Simulation summary

Formula & Case & Method & Remark & Result \\
\hline
a free-standing (111) film of 5 cation layers cut from non-polar orthorhombic (Pbcn) HfO2 & indexed on a 4.9 × 5.7 × 5.2 Å cell, bare & r2SCAN+rVV10 & the same calculation in HSE06 missed its lab check; the k-mesh can miss a band edge & IE from the bulk valence band edge (two-face mean) 7.87 eV \\
free-standing (101) slab of polar orthorhombic (Pca21) Hf$_{0.5}$Zr$_{0.5}$O$_{2}$ with 10 cation layers & clean slab, c as the polar axis, Hf layers alternating with Zr layers & r2SCAN+rVV10 & the same calculation in HSE06 missed its lab check; the k-mesh can miss a band edge & ionization energy from the bulk VBM at the positive polar surface 5.25 eV; ionization energy (IE) from the bulk VBM at the face with negative polarization charge 8.01 eV \\
substrate-free ZrO$_{2}$ film 8 cation layers thick, cut parallel to the (110) plane of the monoclinic P21/c crystal & 3 NH$_{3}$ adsorbed on each surface per 39 Å² cell & one-shot HSE06 on r2SCAN+rVV10 orbitals and geometries & this method missed its lab check; some molecules are loosely bound and turn easily; sensitive to the arrangement of H; the k-mesh can miss a band edge & IE from the bulk valence band edge (two-face mean) 6.28 eV \\
a free-standing (101) film of 4 cation layers cut from anatase (I41/amd) TiO2 & 2×1 cell, with 2 HCl taken up on each face per 39 Å² cell & one-shot HSE06 on r2SCAN+rVV10 orbitals and geometries & not checked against measurements; sensitive to the arrangement of H; the k-mesh can miss a band edge & mean IE of the two faces 8.74 eV \\